Computed values

Cs<sub>3</sub>Pr<sub>2</sub>PmS<sub>6</sub> [C2/m]; r2SCAN+rVV10 with HSE06 band edges; p-type doping limit above the VBM 0.07 eV; E<sub>C</sub> − E<sub>F</sub> at the n-type dopability limit -0.89 eV
3R-CuAlO<sub>2</sub>; r2SCAN with HSE06 band edges (remark: only lower bounds); p-type doping limit above the VBM -1.52 eV; E<sub>C</sub> − E<sub>F</sub> at the n-type dopability limit 1.30 eV